Computed values

Formula & System & Functional & Remark & Result \\
\hline
distorted cubic TaN(100) without adsorbates & Mo atom (in Cl4MoO; bonded to O and 4 Cl, and to N and 2 Ta of the surface) of reacted MoOCl4 (split into Cl4Mo (on N and Ta) and O (on Ta)), coverage 0.65 per nm² & r²SCAN ΔSCF on r²SCAN+rVV10 geometries & not checked against measurements; the thin slab distorts; the surface is metastable, as it has a lower form; the slab is probably too thin, so it may be 0.4 eV off; other products may be lower; less sure for a transition metal in a compound & ΔBE(Mo 3d5/2) vs. Mo bonded to O and 4 Cl in MoOCl$_{4}$(g) (adsorbate-free surface work function added) -8.37 eV; initial-state part of the Mo 3d5/2 shift (relative to Mo bonded to O and 4 Cl in gaseous MoOCl4, after adding the adsorbate-free surface's work function) -4.89 eV; final-state (screening) part of the Mo 3d5/2 shift (relative to Mo bonded to O and 4 Cl in gaseous MoOCl4, after adding the adsorbate-free surface's work function) -3.48 eV \\
clean CoSi$_{2}$(111) surface with Si–Co–Si trilayer termination & Mo atom (in Cl2MoO; bonded to O and 2 Cl, and to 3 Si and 2 Co of the surface) of reacted MoOCl4 (split into Cl2MoO (on Co and Si), Cl (on Si) and Cl (on Co and Si)), coverage 0.91 per nm² & PBEsol ΔSCF on r²SCAN+rVV10 geometries & not checked against measurements; other products may be lower; less sure for a transition metal in a compound & ΔBE(Mo 3d5/2) vs. Mo bonded to O and 4 Cl in MoOCl$_{4}$(g) (adsorbate-free surface work function added) -6.00 eV \\
hydroxylated m-HfO$_{2}$($\bar{1}$11) with 2.3 terminal OH, 2.3 bridging OH and 2.3 H$_{2}$O per nm² & Mo atom (bonded to 6 C) of intact adsorbed Mo(CO)6, coverage 0.76 per nm² & HSE06 ΔSCF on r²SCAN+rVV10 geometries & not checked against measurements; less sure for a transition metal in a compound & core-level Mo 3d5/2 binding-energy shift relative to Mo bonded to 6 C in gaseous hexacarbonylmolybdenum -0.43 eV \\
fluorinated bixbyite Y$_{2}$O$_{3}$(111) at a bridging F coverage of 3.1 nm⁻² & Mo atom (in ClMoO2; bonded to 2 O and Cl, and to O of the surface) of reacted MoO2Cl2 (split into ClMoO2 (on O and Y) and Cl (on Y)), coverage 0.52 per nm² & HSE06 ΔSCF on r²SCAN+rVV10 geometries & not checked against measurements; other products may be lower; less sure, as electrons probably drifted into a level that the hole pulls down; less sure for a transition metal in a compound & ΔBE(Mo 3d5/2) vs. Mo bonded to 2 O and 2 Cl in MoO$_{2}$Cl$_{2}$(g) -2.01 eV \\